Compound	Method	Remark	Thermochemical threshold at 0 K [eV]
gas-phase dissociative electron attachment e⁻ + Ta(O)Me2 → TaMe2 + O⁻	PBE0-D3(BJ)//ωB97X-D3(BJ)	not checked against measurements	6.83
electron-impact fragmentation of Zr(O)H gas into the cation ZrO⁺ and the atomic anion H⁻	ωB97M-V//ωB97X-D3(BJ)	not checked against measurements	8.68
electron-impact cracking of BH₂(AsH₃) gas to BH₂⁺ + AsH₃ + 2e⁻	r2SCAN-D4//ωB97X-D3(BJ)	not checked against measurements; the neutral has a lower form	9.76
formation of the PH₃⁺/W(CO)₄⁻ ion pair in electron collisions with free W(CO)₄(PH₃) molecules	B2GP-PLYP-D3(BJ)//ωB97X-D3(BJ)	not checked against measurements	9.49
gas-phase dissociative electron attachment e⁻ + RuMeCl3 → RuMeCl2 + Cl⁻	r2SCAN-D4//ωB97X-D3(BJ)	not checked against measurements; a ground state's spin is unsure	-0.80
the gas-phase dissociative electron attachment e⁻ + FeCpEt(CO) → FeEt(CO)⁻ + Cp	B2GP-PLYP-D3(BJ)//ωB97X-D3(BJ)	not checked against measurements; the double hybrid and the other functionals disagree; a ground state's spin is unsure	3.28
the gas-phase dissociative ionization e⁻ + AgCl → Ag + Cl⁺ + 2 e⁻	PBE0-D3(BJ)//ωB97X-D3(BJ)	not checked against measurements	16.08
dissociative ionization of gaseous GaCl(PH₃) by electron impact to give GaCl + PH₃⁺ + 2 e⁻	ωB97M-V//ωB97X-D3(BJ)	not checked against measurements	9.96